Ge-I, Cr on a lattice site, neutral defect with 2 unpaired electrons by PBEsol (remark: from a small supercell, whose images affect the defect strongly) → Cr–Ge interatomic distance (4 closest Ge neighbours) 2.42 Å